Simulation summary

According to hybrid DFT (HSE06), the Fe3PtPd2(110) surface (space group Pmmm) (4.3 Å slab) (remark: doubtful) has an electron spin polarization in an energy window around E_F of -21.64 %.
At the DFT (LDA) level, the Ca4Mg(001) surface (space group P-421c) (7.7 Å slab) (remark: doubtful: the k-mesh, or the interpolation on it, may be too coarse) shows a WF of 2.87 eV.
At the DFT (PBEsol) level, Ti2NbCo8Al (space group Fmmm) shows an average distance from Nb to its 12 nearest neighbors of 2.561 Å.
According to PBEsol+DMFT, Ba2MoO4 (space group I4/mmm) has a largest local d moment surviving at long times in the paramagnet of 1.013 μ_B and a largest instantaneous d-electron local moment of 1.911 μ_B.
At the DFT (r2SCAN) level, Ti3Ni2 (space group P4/mmm) shows an enthalpy of formation of -0.28 eV/atom.
According to hybrid DFT (HSE06), a Hf-on-Sc substitution (Hf_Sc) (site 2 of 2) in Sc2TiVO6 (space group R3) (12.5% Hf doping) (remark: not the ground state) has a calculated maximum bandgap in the neighbourhood of the Fermi energy of 0.938 eV, a calculated energy separation between the highest filled and lowest empty states of 0.000 eV, a net spin magnetic moment per cell of 13 μ_B and a maximum site-projected spin moment of 2.509 μ_B.
According to r²SCAN+D3(BJ)-ATM, the Ca2VO4(010) surface (space group Pbam) (9.2 Å slab) has an E_vac − E_CBM of 1.75 eV.
At the DFT (PBEsol) level, a neutral Te-on-Se antisite (site 2 of 2) in a sheet of ReSeTe (36-atom cell) (remark: doubtful) shows an IP of 4.85 eV.
According to hybrid DFT (HSE06), the AgBiSTe(100) surface (space group P4/nmm) (4.7 Å slab) has an IP of 5.30 eV.
According to hybrid DFT (HSE06), the FeCo8(100) surface (space group I4/mmm) (14.8 Å slab) (remark: doubtful: the run may have ended in a false, metastable or unconverged electronic or spin state) has a WF of 4.12 eV.
According to WC, a P-on-Se substitution (P_Se) in La2Se3 (space group R-3c) (8.33% P doping) has a net spin magnetic moment per cell of 1 μ_B and a maximum site-projected spin moment of 0.616 μ_B.
According to DFT (r2SCAN), YTiF6 (space group Fm-3m) (remark: doubtful: the run may have ended in a false, metastable or unconverged electronic or spin state) has an average DOS within approximately ±0.2 eV of the Fermi level of 0.930 states/eV per atom.
At the r²SCAN+D3(BJ)-ATM level, a N-on-O substitution (N_O) (next to 2 La, 1 Lu and 1 Y) in La3Y2LuO9 (space group P3m1) (3.7% N doping) shows a net spin magnetic moment per cell of 1 μ_B and a maximum site-projected spin moment of 0.753 μ_B.
According to HSE12s, NiAs-type IrSn has an average DOS within approximately ±0.4 eV of the Fermi level of 0.291 states/eV per atom.
According to hybrid DFT (HSE06), Li4Si2SeS5 (space group Cm) (remark: doubtful: it includes the strain energy of another functional's geometry) has a ΔH_mix relative to Li2SiS3 (Cmc21) and Li2SiSe3 (Cmc21) of 0.701 meV atom⁻¹.
According to mBEEF, the Ag2HgSiSe3Te(010) surface (space group Cm) (16.7 Å slab) has a calculated E_g (direct) of 0.997 eV.
According to hybrid DFT (HSE06), a neutral native Se interstitial (Se_i) in Mg2Cd2SeTe3 (space group R3m) (relative to the pure elements, supercell of 32 atoms) has a formation enthalpy of 1.19 eV.
At the DFT (PBEsol) level, a K-on-Ca substitution (K_Ca) in BaSrCaFeO6 (space group F-43m) (on 1 of 4 sublattice sites) shows a substitution energy E_sub of 5.21 eV.
At the DFT (PBEsol) level, a P-on-Sb substitution (P_Sb) (site 3 of 4) in In3Al2AsSb4 (space group C2) (on 1 of 12 sublattice sites) shows a substitution energy E_sub of -0.50 eV.
At the hybrid DFT (HSE06) level, the Rb2MgFeH6(11-20) surface (space group P-3m1) (11.9 Å slab) shows an E_vac − E_CBM of 1.53 eV.
At the r²SCAN+rVV10 level, TlCrO2Cl2 (space group Pmm2) shows a calculated maximum bandgap in the neighbourhood of the Fermi energy of 1.172 eV and a calculated energy separation between the highest filled and lowest empty states of 1.172 eV.
At the vdW-DF-cx level, WAu19Sn4 (space group R3) shows an average DOS within approximately ±0.4 eV of the Fermi level of 0.377 states/eV per atom.
At the BEEF-vdW level, P substituting for As (8-fold site) in Sr2Ag4SbAs3 (space group C222) (1 in 9) shows an average DOS within approximately ±0.4 eV of the Fermi level of 0.258 states/eV per atom.
At the DFT (r2SCAN) level, the CsMgTlCl6(11-20) surface (space group P312) (6.6 Å slab) shows a calculated E_g (direct) of 2.257 eV.
At the DFT (r2SCAN) level, the beta-SrHN(010) surface (5.8 Å slab) shows a surface energy σ of 0.93 J m⁻².
At the hybrid DFT (HSE06) level, the BeZn2S3(010) surface (space group Imm2) (11.0 Å slab) shows a calculated E_g (direct) of 4.026 eV.
At the DFT (r2SCAN) level, a Li-on-Cu substitution (Li_Cu) (site 5 of 5) in NiCu8Al3 (space group C2) (on 1 of 32 sublattice sites) shows an average DOS within approximately ±0.4 eV of the Fermi level of 0.337 states/eV per atom.
At the hybrid DFT (HSE06) level, Sc7CoCl12 (space group R-3) shows a calculated maximum bandgap in the neighbourhood of the Fermi energy of 0.818 eV and a calculated energy separation between the highest filled and lowest empty states of 0.818 eV.
At the r²SCAN+D4 level, a neutral Te-on-Ag antisite (Te_Ag) in Cs5AgO2Te (space group P4/mmm) (relative to the pure elements, supercell of 36 atoms) shows a formation enthalpy of -0.75 eV.
At the hybrid DFT (HSE06) level, a Co-on-Al substitution (Co_Al) in Al6Ge5 (space group R-3c) (on 1 of 24 sublattice sites) shows a calculated energy separation between the highest filled and lowest empty states of 0.000 eV.
At the DFT (r2SCAN) level, Pt substituting for Ni in a sheet of Sn2NiF6 (1 in 4) shows an IP of 6.88 eV.
At the TASK level, the SrCl4(100) surface (space group P-1) (15.3 Å slab) shows an E_vac − E_CBM of 4.68 eV.